SrZnCdF6 (strontium zinc cadmium fluoride) (P312), (0001)-plane biaxial strain: +2%, cell clamped out of plane by CHGNet 0.3.0 (machine-learned potential) => strain energy per atom 5.462 meV atom⁻¹, average of the two in-plane principal stresses (tension taken as positive) 2.750 GPa
BaLa2Se3 (barium lanthanum selenide) (P-3m1), [11-20]–[0001] shear strain: +1.2% by PET-MAD-S 1.6 (machine-learned potential) => strain energy per atom 0.670 meV atom⁻¹, shear stress σ_s 0.558 GPa
Au3Cu intermetallic (Pm-3m), [110]–[001] shear strain: +2.4% by PBEsol => strain energy per atom 0.440 meV atom⁻¹, shear stress σ_s 0.799 GPa
ordered AlAs0.5Sb0.5 (P-4m2), under biaxial strain of -2.4% in the (001) plane by r²SCAN => strain energy per atom 10.10 meV atom⁻¹, average of the two in-plane principal stresses (tension taken as positive) -2.655 GPa